At the r2SCAN level, monoclinic InB3NP3 [Pm] (at 9 GPa) shows a power reflection coefficient at 589 nm of 35.11 %, a 193 nm refractive index of 1.663 and an extinction coefficient k at 193 nm of 2.160.
At the r2SCAN level, orthorhombic Ni6Pd2Sn3Sb [Pmm2] (-0.5% uniaxial strain along [001]) shows an average volume per atom of 16.0 Å³ per atom.